Calculated properties

Within HSE06, RbCdAs in P4/nmm is found to have a calculated band gap of 0.80 eV.
Within rVV10, Sn2HfSiO6 in R3 (-3% biaxial strain in the (0001) plane, other dimensions held) is found to have a calculated band gap of 1.70 eV.
LaGeN2F in Cmcm was studied in DD-RSH-CAM+SOC, where its calculated band gap equals 3.35 eV.
bismuthinite (Bi2S3) in Pnma (+0.75% biaxial strain in the (100) plane) was studied in sX-LDA, where its calculated band gap equals 1.68 eV. In the lab, unstrained Bi2S3 (Pnma) shows a band gap of 1.3 eV (298 K).
In3BPSb3 in R3m (on the lattice of In3BAsSb3) was studied in SG4, where its calculated band gap equals 0.00 eV.
Within r2SCAN+rVV10, WTaNb in Imma is found to have a calculated band gap of 0.00 eV.
Within HSE06, AlPt2Ti in Fm-3m (in the TiCu2Al lattice) is found to have a calculated band gap of 0.00 eV.
Mg5S3SeTe in R3m was studied in r2SCAN, where its calculated band gap equals 1.93 eV.
ScPdGa5 in P4/mmm was studied in HISS, where its calculated band gap equals 0.00 eV.
Ba3B2Ti3O12 in P-62m (+1.6% (0001) biaxial strain) was studied in HSE06, where its calculated band gap equals 3.79 eV.
Within optB88-vdW, In2GaP3 in I-4m2 is found to have a calculated band gap of 0.50 eV.
Within PBEsol+DMFT, Lu2Mn3Fe in R-3m is found to have a calculated band gap of 0.00 eV.
Sr3STe2 in P-3m1 (in the Ba3STe2 lattice) was studied in r2SCAN, where its calculated band gap equals 2.42 eV.
Within HSE06, periclase (magnesium monoxide) (+3% [001]/[110] shear strain) is found to have a calculated band gap of 6.42 eV. Experiment gives unstrained MgO (rock-salt, Fm-3m) a band gap of 7.8 eV (approximate).
Within r2SCAN+SOC, BiCu2LiS4 in I-42m (-1.5% (001) biaxial strain) is found to have a calculated band gap of 0.00 eV.
Within r2SCAN+SOC, BiAuBa2 in Fm-3m (in the Ba2AuSb lattice) is found to have a calculated band gap of 0.52 eV.